First-principles data

With r2SCAN, we obtain for O-deficient site (V_O) with 2 H added, close to the a-Al2O3/a-SiO2 interface (depth in a-Al2O3 = 0.6 Å, relative to interface 1) (remark: one site in one model; a lower structure may be missing; the passivant doesn't stay bonded at the defect; includes a wider rearrangement of the stack; an unsure charge correction; its depth differs with its charge; not checked against measurements) an E_B (bound if positive) relative to 2 separate interstitial H atoms at 3.6 Å in a-SiO2, for E_F = E_VBM(a-Al2O3) of -0.37 eV.